DFT results

Compound	Symmetry	Case	Method	Remark	Result
Ba₂TiMoO₆	I4/mmm	N_O, sublattice concentration 1/18	optB88-vdW	doubtful: it includes the strain energy of another functional's geometry	substitutional energy 2.83 eV
ZrReSe₄	-	Bi_Re in a sheet, sublattice concentration 1/6	PET-OMat-S (machine-learned potential)	-	substitutional energy 0.50 eV
Mn₃Rh₂Pt	P3̄m1	-	r²SCAN	-	compression modulus 183 GPa
In2Ga2Se5Te	Cm	sheet, 2 layers	HISS	-	calculated energy band gap 0.47 eV
ZrGe₂O₆ (101̄0) surface	P3̄1m	d_slab = 12.7 Å	r²SCAN	-	electron affinity (EA) 4.05 eV
Rb2KRhF6	Fm-3m	(110) surface, 12.6 Å film	HSE	-	calculated lowest direct band-gap energy E_dir 4.361 eV
NiAs-type AlP	P63/mmc	-	r²SCAN	-	unit-cell edge length a 3.594 Å; unit cell dimension c 5.717 Å
Hf2SeTe3	P-3m1	I substituting for Se, 1 in 6	rVV10	-	calculated energy gap between occupied and unoccupied states 0.000 eV